DFT results

Compound & Functional & Remark & Thermochemical threshold at 0 K [eV] \\
\hline
gas-phase ion-pair formation e⁻ + BH2(OiPr) → BH2⁻ + OiPr⁺ (rearranged) + e⁻ & PBE0-D3(BJ)//ωB97X-D3(BJ) & not checked against measurements; a ground state's spin is unsure & 11.13 \\